{"compound": "BaTiF6", "system": "(11-20) film, about 7 Å thick, with Br for the outermost F", "method": "DFT-PBEsol", "theoretical E_g^dir [eV]": 2.036}
{"compound": "(11-20)-oriented LaTlSSe surface", "space_group": "R3m, #160", "system": "10.7 Å thick layer", "method": "N12-SX", "theoretical E_g^dir [eV]": 2.442}